According to PBEsol, InGaPSb [R3m] (remark: without LO-TO splitting) has a highest-frequency Γ mode without LO–TO splitting of 318 1/cm.
At the r²SCAN level, SrMg₂InGa [Fmm2] shows a lattice parameter along the a axis of 6.499 angstrom, a b of 6.522 angstrom, a lattice constant c of 12.28 angstrom, a crystallographic density D_x of 4.093 g cm⁻³, a mean NN distance of 2.892 angstrom and a mean bond length at the Sr site for 16-fold coordination of 3.679 angstrom.
According to PBEsol, CdZn2SSe2 [Cm] (+2% uniaxial strain along [100]) (remark: without LO-TO splitting) has a highest-frequency Γ mode without LO–TO splitting of 292 1/cm.
According to HSE06, FrPtH₂ [Cmcm] has a calculated band gap E_g of 0.0 eV.
At the rev-vdW-DF2 level, Ti2GaN [R-3m] shows an enthalpy of formation of -1.3 eV per atom.
At the HSE06 level, Ti₂TaNbRu₄ [P4/mmm] shows a DOS near E_F (about ±0.2 eV) of 0.456 states/eV per atom.
According to PBEsol, HfZr₄ [Immm] (ε_biax = -1% in the (010) plane) has a DOS near E_F (about ±0.2 eV) of 0.919 states/eV per atom, an E_strained − E_unstrained of 2.773 meV atom⁻¹ and an avg. in-plane stress (+ = tension) of -2.065 GPa.
At the MACE-MPA-0 (machine-learned potential) level, InGaP₂ [Cm] shows a cell volume per atom of 24 A^3/atom.
At the HISS level, KAuC₂ [P4₂/mmc] (ε_biax = +2.4% in the (001) plane) shows a calculated minimum vertical band gap of 3.435 eV.
At the r²SCAN level, LuMoO₄F [P-1] (remark: without LO-TO splitting) shows a highest-frequency Γ mode without LO–TO splitting of 979 1/cm.
According to r²SCAN, Ag₅Sn [R32] (ε_biax = +3.6% in the (10-10) plane) has a lattice constant c of 14.99 angstrom, a crystallographic density D_x of 9.629 g cm⁻³, a mean NN distance of 2.852 angstrom, a minimum first-shell coordination distance d_min of Ag of 2.847 angstrom, a longest Ag–X distance (X = first-shell neighbor) of 3.052 angstrom and a strain component in the direction normal to (10-10) of -3.343 %.
According to TM, HfTa₂W₃ [Amm2] (lattice fixed to that of TiTa₂W₃) has a DOS near E_F (about ±0.2 eV) of 0.848 states/eV per atom.
According to r²SCAN, MgLa₂InN [P4/mmm] has an enthalpy of formation of -0.9 eV per atom.
According to r²SCAN, L21 LuAu₂In has a DOS near E_F (about ±0.2 eV) of 0.391 states/eV per atom, an average Fermi velocity of 9.336 10⁵ m/s, a Drude plasma energy ħω_p averaged over directions of 6.815 eV and a ρ × λ (directional average) of 10.94 10⁻¹⁶ Ω m².
According to PET-OMat-S (machine-learned potential), Al2Ga2N3As [Cm] has a cell volume per atom of 14 A^3/atom.
At the LDA level, Ti₃S₄Te₂ [P3m1] shows a cell volume per atom of 20 A^3/atom.